DFT results

r2SCAN ΔSCF on r2SCAN+rVV10 geometries run on α-cristobalite SiO2(101) with 4.9 F per nm², C atom (bonded to 3 H and Si; one of 3 alike) of intact adsorbed SiMe3(NMe2), coverage 0.61 per nm² (remark: its lab check passed, but had no case like this) finished: core-level C 1s binding energy (from the vacuum level of the adsorbate-free surface, calibrated to one measured line) = 290.44 eV